Task: estimate the TASK on r²SCAN geometries result for ZnO (P63mc) with Ti on 2.78% of the Zn sites (1.2×10²¹ cm⁻³) (periodic array of neutral dopants, at the undoped r2SCAN lattice, no spin-orbit coupling) (remark: not checked against measurements; dopant states pin the Fermi level, so the carrier count is an estimate).
Answer: share of the conduction band edge on Ti 0.8 % and spin splitting of the conduction band edge (minority minus majority) 0.013 eV